Calculated properties

Crystal; Symmetry; Functional; ⁷Li nuclear quadrupole resonance frequency [MHz]; C_Q(⁷Li) [MHz]
K1 Li1 S1; P4/nmm, No. 129; DFT (r2SCAN); 0.035; 0.071
Be1 C1 Li2; P3m1, No. 156; DFT (r2SCAN); 0.271; 0.543